In3GaV4O16 in C2
functional: PBEsol+U
remark: doubtful: it includes the strain energy of another functional's geometry
ΔH_mix relative to InVO4 (P2/c) and GaVO4 (P2/c): 11.73 meV/atom